Calculated properties

r²SCAN+rVV10 predicts that an isolated HfO2(011) slab of 5 cation layers cleaved from the bulk polar orthorhombic Pmn21 phase (indexed on a 3.4 × 5.1 × 3.8 Å cell, in-plane lattice relaxed, with areas as cut, bare, faces named by its polarization as cut) (remark: not checked against measurements; the film left that phase as it relaxed, and what it became depends on the search; the k-mesh can miss a band edge) has an ionization energy at the positive polar face of 6.90 eV, an ionisation energy at the polarisation's negative face of 6.90 eV, a χ (P⁺ surface) of 2.71 eV, a χ (P⁻ surface) of 2.71 eV and a calculated bandgap (counting any surface states) of 4.19 eV. r²SCAN+rVV10 gives a vacuum-separated ZrO2 (100) slab containing 5 cation planes and constructed from the nonpolar orthorhombic structure (space group Pbcn) (pristine surface, indexed using lattice parameters 5.0, 5.6 and 5.2 Å) (remark: the same calculation in HSE06 missed its lab check; the Pbcn crystal isn't quite a minimum; it may have no barrier to the lower form; only metastable; the k-mesh can miss a band edge) an ionisation energy from the bulk band edge (mean of both faces) of 7.89 eV.